First-principles data

| Formula | Space group | Case | Functional | Remark | Result |
|---|---|---|---|---|---|
| MgHfAu4Zn2 | P4/mmm, No. 123 | - | GAM | - | N(E) within ~0.2 eV of EF 0.398 states/eV per atom |
| alpha-yttrium dicarbide | - | (001)-plane biaxial strain: +1% | DFT-HSE06 | - | frequency of the lowest Γ-point optical mode (negative values denote imaginary frequencies) 314.6 cm^-1 |
| Ba2IrNiO6 | Fm-3m, No. 225 | (001)-plane biaxial strain: +2% | DFT-PBEsol | without LO-TO splitting | highest phonon wavenumber at q = 0 (without LO–TO splitting) 676 cm^-1 |
| dicopper oxide | Fm-3m, No. 225 | - | MACE-MPA-0 (machine-learned potential) | - | frequency of the lowest Γ-point optical mode (negative values denote imaginary frequencies) -237.2 cm^-1 |
| Cs2Sb2STe2Se | P1 | - | AM05 | - | average volume per atom 44.4 Å³ per atom |
| NaBiSeTe | R3m, No. 160 | - | DFT-HSE06 | - | heat of formation -0.69 eV atom⁻¹ |
| La2Rh3Zn | R-3m, No. 166 | - | PET-MAD-S 1.6 (machine-learned potential) | - | average volume per atom 18.9 Å³ per atom |
| Sc3AlO6 | P-3m1 | - | SevenNet-l3i5 (machine-learned potential) | without LO-TO splitting | highest phonon wavenumber at q = 0 (without LO–TO splitting) 661 cm^-1 |
| WTaMoRu | P4mm, No. 99 | at the lattice parameters of TiTaMoRu | MS0 | - | N(E) within ~0.2 eV of EF 0.584 states/eV per atom; avg. Fermi velocity vF 4.063 10⁵ m/s |
| MgScRh4 | F-43m | - | DFT-HSE06 | doubtful: it includes the strain energy of another functional's geometry | heat of formation -0.60 eV atom⁻¹ |
| Sc2PdAg | Immm | - | r2SCAN+D3(BJ)-ATM | - | N(E) within ~0.4 eV of EF 0.726 states/eV per atom |
| Si5C | P3m1, No. 156 | - | r2SCAN+SOC | - | N(E) within ~0.2 eV of EF 0.067 states/eV per atom |
| BaCu3O4 | Cmmm, No. 65 | - | HSE06+BSE | - | EB of the lowest-lying direct exciton 0.809 eV; optical gap (lowest bright exciton) 2.818 eV |
| ordered Ge0.5Si0.5O2 | Cmmm, No. 65 | (010)-plane biaxial strain: +1.6% | DFT-PBEsol | - | average volume per atom 8.9 Å³ per atom |
| SrBePH | P3m1 | - | HLE17 | - | directionally averaged hole effective mass (harmonic mean) 3.275 m₀ |
| MgCdSi2As4 | I-4 | - | DFT-r2SCAN | - | electron effective mass 0.23 m₀ |